LC-ωPBE-D3(BJ)/SMD//B3LYP-D4 run on aqueous cleavage of the Ga-O bond of Ga(OH)2(H2O)-OZn(OH)(H2O)2 (a cluster model of an oxide of In, Ga, Zn or Sn, such as IGZO or ITO) by HF with H3O⁺, 3 additional explicit water molecules, 1 M preassociated etchant, incoming ligand binds to the metal first (remark: this method missed its lab check; the change with temperature is unreliable; the metal has fewer neighbors than in many solids, so may react far more easily than its film; the metal may hold too few waters; ωB97M-V's barriers on metals are below measured ones; forms with a further bridge, which can be much lower, were left out) finished: log₁₀(k_TST/s⁻¹) per bond (80 °C, [preassociated etchant] = 1 M) = 5.5